First-principles data

## Ge2VSbTe5 (P3m1), -1.5% biaxial strain in the (0001) plane
HSE06 results
remark: doubtful: the run may have ended in a false, metastable or unconverged electronic or spin state
calculated band gap: 0.00 eV